Calculated properties

nickel disilicide [Fm$\bar{3}$m], $\mathrm{Ru_{Si}}$, 1-in-16 replacement
functional: HSE06
remark: doubtful: it includes the strain energy of another functional's geometry
substitution energy E$_{sub}$: 0.45 eV

Sc$_{4}$Zr [C2/m], $\mathrm{Hf_{Sc}}$, 1-in-24 replacement
functional: PBEsol
substitution energy E$_{sub}$: 0.05 eV

ZrFe$_{3}$B$_{2}$ [P6/mmm], $\mathrm{N_{B}}$, 1-in-12 replacement
functional: r²SCAN
remark: doubtful: it includes the strain energy of another functional's geometry
substitution energy E$_{sub}$: 1.00 eV

La$_{3}$Ni$_{7}$Cu$_{2}$ [C2/m], $\mathrm{Ag_{Ni}}$ (6-fold site), 1-in-21 replacement
functional: PBEsol
substitution energy E$_{sub}$: 0.67 eV

In$_{2}$BNP$_{2}$ [P3m1], $\mathrm{Ge_{B}}$, 1-in-4 replacement
functional: PBEsol
substitution energy E$_{sub}$: 0.14 eV

TaMn$_{2}$Ga [P4/mmm], $\mathrm{Sn_{Ga}}$, 1-in-8 replacement
functional: PET-OMat-S (machine-learned potential)
substitution energy E$_{sub}$: 0.86 eV

Y$_{6}$RuIn$_{2}$ [P31m], $\mathrm{Ge_{In}}$, 1-in-6 replacement
functional: HSE06
remark: doubtful: the cells may differ in a second way, such as a distortion that only some of them made, so their differences needn't come from the stated change
substitution energy E$_{sub}$: -1.11 eV

PdAu$_{3}$In [C2/c], $\mathrm{Hg_{In}}$, 1-in-6 replacement
functional: HSE06
remark: doubtful: it includes the strain energy of another functional's geometry
substitution energy E$_{sub}$: 0.86 eV

nickel tantalate [P4$_{2}$/mnm], $\mathrm{Sc_{Ta}}$, 1-in-8 replacement
functional: LDA
remark: doubtful: it includes the strain energy of another functional's geometry
substitution energy E$_{sub}$: 0.85 eV

L12 Fe$_{3}$Ge, $\mathrm{Be_{Fe}}$, 1-in-24 replacement
functional: SOGGA
remark: doubtful: it includes the strain energy of another functional's geometry
substitution energy E$_{sub}$: 0.31 eV

Ta$_{3}$V$_{2}$C$_{5}$ [C2/m], $\mathrm{B_{C}}$ (next to 3 Ta and 3 V), 1-in-15 replacement
functional: r²SCAN
substitution energy E$_{sub}$: 0.24 eV

Ag$_{2}$Ga$_{2}$STe$_{3}$ [C2], $\mathrm{P_{Te}}$ (site 1 of 2), 1-in-12 replacement
functional: r²SCAN
substitution energy E$_{sub}$: 1.01 eV

wolframite-type InVO4 [P2/c], C substituting for O (4-fold site), 1 in 32
functional: r²SCAN+D3(BJ)
remark: doubtful: it includes the strain energy of another functional's geometry
substitution energy E$_{sub}$: 6.59 eV

alpha-nickel(II) molybdate, $\mathrm{Ga_{Ni}}$ (site 1 of 2), 1-in-4 replacement
functional: PBEsol
substitution energy E$_{sub}$: -1.92 eV

Ta2WMo [Fm-3m], V substituting for Mo, 1 in 8
functional: rSCAN
remark: doubtful: it includes the strain energy of another functional's geometry
substitution energy E$_{sub}$: 0.36 eV

indium monobismuthide [P4/nmm], $\mathrm{Zr_{In}}$, 1-in-16 replacement
functional: PBEsol
substitution energy E$_{sub}$: 0.09 eV

CsHIF7 [P-1], Tl substituting for Cs, 1 in 4
functional: PBEsol
substitution energy E$_{sub}$: 2.65 eV

CsIn$_{3}$ [F222], $\mathrm{Pb_{In}}$ (6-fold site), 1-in-18 replacement
functional: AM05
remark: doubtful: it includes the strain energy of another functional's geometry
substitution energy E$_{sub}$: 0.32 eV

HgAt$_{2}$ [P4$_{2}$/nmc], $\mathrm{Li_{Hg}}$, 1-in-8 replacement
functional: r²SCAN+D3(BJ)
substitution energy E$_{sub}$: -1.05 eV

Ti2AgCu3 [P3m1], Pd substituting for Ag, 1 in 9
functional: PBEsol
substitution energy E$_{sub}$: -0.72 eV

LiNbO3-type zinc tin trioxide, $\mathrm{Mg_{Zn}}$, 1-in-8 replacement
functional: r²SCAN+D3(BJ)-ATM
substitution energy E$_{sub}$: -2.87 eV

Ca$_{2}$LaIn$_{9}$ [P4/mmm], $\mathrm{Zn_{In}}$ (site 4 of 4), 1-in-18 replacement
functional: r²SCAN+SOC
remark: doubtful: it includes the strain energy of another functional's geometry
substitution energy E$_{sub}$: 0.56 eV

V$_{2}$Ir$_{9}$Zn [P4/mmm], $\mathrm{Ti_{V}}$, 1-in-8 replacement
functional: r²SCAN
substitution energy E$_{sub}$: -0.85 eV

La$_{2}$Ru$_{3}$Ni [R$\bar{3}$m], $\mathrm{Hf_{La}}$, 1-in-8 replacement
functional: HSE06
substitution energy E$_{sub}$: -0.05 eV